Computed values

tetragonal Pd13Rh2Y5 (space group P4/mmm) was studied in DFT-r2SCAN, where its D_calc equals 9.90 g/cm³, its E_hull (compound itself excluded from the hull) equals 38 meV/atom, its crystal binding energy relative to isolated atoms equals 5.05 eV per atom and its density of states at the Fermi energy equals 0.50 per eV per atom.
thortveitite-type Y2Si2O7 was studied in DFT-HSE06, where its magnetic moment equals 0.0 μB/atom.
The He interstitial (He(i)) in hexagonal Al3ReLu2 (space group P63/mmc) was studied in DFT-r2SCAN, where its total magnetic moment of the cell with one extra He atom relative to the pristine cell equals 0.00 μ_B.
Within DFT-r2SCAN, a (110)-oriented orthorhombic HfGe2 surface (space group Pmmn) is found to have a work function φ of 4.2 eV.
orthorhombic SnRbGeSiP3 (space group Cmc21) was studied in r²SCAN+rVV10, where its shear modulus μ equals 18 GPa and its Young's modulus (Y) equals 46 GPa.
Within r²SCAN+rVV10, Sn2PBr (space group R-3m) is found to have a mean atomic volume of 27 Å³ per atom.
Within DFT-r2SCAN, monoclinic NbTa2O7F (space group Cm) is found to have a D_calc of 6.16 g/cm³, an E_hull (compound itself excluded from the hull) of 60 meV/atom and a crystal binding energy relative to isolated atoms of 6.92 eV per atom.
Within r²SCAN+rVV10, orthorhombic TeS (space group Cccm) is found to have a magnetic moment of 0.0 μB/atom.